Simulation summary

crystal  system  method  remark  alloy formation energy referenced to the corresponding InSb$_{3}$Se$_{4}$Te$_{2}$ and InSb$_{3}$Se$_{4}$S$_{2}$ sheets [meV per atom]
InSb$_{3}$Se$_{4}$TeS  free-standing 2D crystal  SCAN  doubtful: it includes the strain energy of another functional's geometry  22.89